DFT results

With HSE06 on r2SCAN+rVV10 geometries, we obtain for a perovskite cell of 4 SrTiO3 units with co-substitution of 1 Sr by La and 1 Ti by Al (most energetically favorable configuration examined, (001) film with 0% biaxial misfit strain, symmetry P1) (remark: not checked against measurements; for one orientation of the dopants) a calculated band gap of 3.5 eV.
With PBEsol on rescaled r2SCAN geometries, we obtain for the Ga-In complex formed by replacing two Ag atoms with one Ga and one In in Ag (Fm-3m) (separated by 3.06 Å, their lattice sites by 2.90 Å, 4 host atoms adjacent to both, 108-site supercell) (remark: the same calculation in r2SCAN missed its lab check on indium's pairs in Cu and Ag) a binding energy of the complex (positive if association is favoured) of -0.101 eV.
With DFT-r2SCAN, we obtain for an In atom (bonded to 6 O; 2.60 Å from the defect) at interstitial H (charge +1; as a hydroxyl; nearest metals In at 2.6 Å, In at 2.6 Å, In at 2.7 Å, Ga at 2.8 Å and Ga at 2.9 Å) in amorphous mixed oxide of indium, gallium and zinc in the atomic proportions 3:1:2 (remark: not checked against measurements; a learned potential made the glass; without the cell's charged background, about 0.2 eV higher per unit of positive charge; with the core hole its sign may differ) an initial-state indium 1s core-electron binding energy minus its mean value in the film without defects of 0.14 eV and an initial-state In 1s core-level binding energy shift relative to the same atom in the defect-free structure of 0.17 eV.
With r2SCAN+rVV10, we obtain for bis(tert-butylimido)bis(dimethylamido)molybdenum adsorbed on a full inhibitor layer of butylphosphonic acid (bound by BuPO3H2 → PC4H10O3* + ½ H2; 5.4 per nm²), less one molecule per cell, on bare W(110) (1.48 nm² cell) (remark: not checked against measurements; the reference layer relaxed to a lower form) an adsorption energy of the intact molecule, negative when bound of -0.69 eV.
Calculations on an In atom (neighbours O at 2.10, 2.13, 2.15 and 2.17 Å; nearest metal Zn at 3.15 Å; 1.93 Å from the defect) with the most spin in its sphere at an O vacancy (charge +1; the missing O was bonded to 2 In, 1 Ga and 1 Zn; nearest metals In at 1.9 Å, Zn at 2.3 Å, In at 2.8 Å, Ga at 3.3 Å and Ga at 3.4 Å) in InGaZnO4 quenched into the amorphous state at 270 K ps⁻¹ with DFT-r2SCAN (remark: not checked against measurements; a learned potential made the glass; it may ionize in a larger cell; this method's Ga and In couplings were 30 to 70% too small in two measured radicals; the isotropic part lacks core polarization; this form is never the stable one in HSE06) yield an isotropic hyperfine interaction with the indium-115 nucleus of 4506 MHz, a principal hyperfine parameter Aii of ¹¹⁵In (smallest in magnitude) of 4429 MHz, a principal ¹¹⁵In hyperfine coupling constant of intermediate magnitude of 4435 MHz and a ¹¹⁵In HFCC (largest-magnitude principal component) of 4654 MHz.
Calculations on an O atom (neighbours Zn at 1.94 Å (which has 3 O), Zn at 1.97 Å (4 O), Zn at 2.00 Å (4 O), Zn at 2.12 Å (5 O); 3.02 Å from the defect) at an O vacancy (charge +1; the missing O was bonded to 1 In, 1 Ga and 2 Zn; nearest metals Zn at 1.8 Å, Zn at 1.9 Å, Ga at 2.3 Å, In at 2.5 Å and Zn at 2.8 Å) in amorphous mixed oxide of indium, gallium and zinc in the atomic proportions 1:3:6 with HSE06 on r2SCAN geometries (remark: a learned potential made the glass; this form is never the stable one in HSE06) yield a site-projected s spin magnetisation (PAW sphere) of 0.006 electrons and a p component of the local spin magnetization in the PAW sphere of 0.047 electrons.
Calculations on nitrogen interstitial at the I1 intrinsic stacking fault on the (0001) plane in Ru (P6_3/mmc) with PBEsol on r2SCAN geometries (remark: not checked against measurements) yield an E_seg at the most favorable fault site, negative for attraction to the fault of -0.905 eV.
Calculations on the Mn(i) defect in Ge with DFT-HSE06 (remark: an unsure finite-size correction; a lower state may be missing; this method missed its lab check on levels) yield a zero-phonon line for hole capture in charge state +1 of 0.47 eV, a reorganisation energy λ for hole capture by a centre of charge +1 of 0.16 eV, an average vibrational quantum for hole capture by a center of charge +1 of 24 meV, a lower bound on the Huang–Rhys factor S for hole capture in charge state +1 of 6.6, a classical barrier for nonradiative hole capture in charge state +1 of 0.15 eV and a vertical emission energy for radiative hole capture by the +1 state of 0.31 eV.
Calculations on the band of the umbrella of CH3 bonded to N (2 modes per cell) at the reacting site after the step O-H* + O-Hf(NEtMe)3* → (O)2Hf(NEtMe)2* + HNEtMe (earlier: Hf(NEtMe)4 binds at O-H and loses NEtMe as HNEtMe) on amorphous SiO2 surface carrying 4.1 × 10¹⁴ OH/cm² (computational cell 1.5 nm² in area) with r2SCAN+rVV10 (remark: such values missed their lab check in r2SCAN+rVV10; one small patch, and a learned potential made the glass; the product may have lower forms) yield a position of the band's lowest-lying mode in the harmonic approximation of 1438 cm-1, a highest harmonic frequency in the band of 1448 cm-1, a harmonic vibrational wavenumber for light polarised along the surface normal of 1448 cm-1 and a harmonic wavenumber for an electric field parallel to the surface of 1438 cm-1.
With r2SCAN+rVV10, we obtain for an unsupported (100) nanosheet comprising 6 cationic layers of antipolar Pbca-ZrO2 (atomic oxygen chemisorbed as peroxide, 1 per side in each 27 Å² surface cell, axes of the 10.1 × 5.3 × 5.1 Å cell) (remark: not checked against measurements) a surface stress component parallel to the 5.08 Å lattice vector (positive = tensile) of 3.50 N/m, a τ⊥ (surface stress normal to the 5.08 Å cell edge, tension positive) of 3.80 N/m and a magnitude of the surface shear stress along the 5.08 Å cell edge of 0.01 N/m.
With DFT-HSE06, we obtain for Lu3Ge4 (Cmcm) (r2SCAN-relaxed structure, a < b < c) a ballistic conductance per unit area across the (001) plane of 0.291 ×10¹⁵ S/m², a ballistic conductance per unit area across the (100) plane of 0.317 ×10¹⁵ S/m², a ballistic conductance per unit area across the (010) plane of 0.246 ×10¹⁵ S/m², a ballistic conductance per unit area across the (110) plane of 0.310 ×10¹⁵ S/m², a ballistic conductance per unit area across the (101) plane of 0.315 ×10¹⁵ S/m² and a ballistic conductance per unit area across the (011) plane of 0.249 ×10¹⁵ S/m².
With DFT-r2SCAN, we obtain for the Au(Hf) defect in ZrHfO4 (Pc) (polar orthorhombic phase, Hf and Zr in alternate (001) planes, charge -1, atom: O with 1 Au at 2.00 Å, 1 Hf at 2.14 Å and 1 Zr at 2.18 Å, 2.0 Å from the defect) a ground-state q_Bader(O) of -1.13 e and a defect-induced change in the Bader charge on oxygen of 0.19 e.